Pd7InSb2As2 (C2/m), (001) surface, 15.1 Å film by SCAN+rVV10 -> E_vac − E_F 4.82 eV
Ni3Ir (P4/mmm, no. 123), (110) slab, 9.2 Å thick film by HSE06 (remark: doubtful: the cells may be in different spin or electronic states, so their differences needn't come from the stated change) -> E_vac − E_F 4.59 eV